Calculated properties

Formula & Space group & Functional & ΔH$_f$ [eV per atom] \\
\hline
platinum digermanide (PtGe$_2$) & Pnnm & r2SCAN+rVV10 & -0.33 \\
K7CuSc8Cl16F16 & Fmm2 & r²SCAN & -3.12 \\
KPt$_2$P$_2$ & C2/m & r²SCAN & -0.63 \\
dihafnium nitride (Hf$_2$N) & P$\bar{3}$m1 & r²SCAN & -1.36 \\